Simulation summary

| formula | space group | method | result |
|---|---|---|---|
| Gd2ZrO5 | C2/c | derived from Berry phases for the Born charges (r2SCAN) | largest principal Born charge of Zr 6.20 e |
| Cu2ZnGeTe2S2 | C2 | DFT-HSE06 | calculated least direct gap 1.02 eV |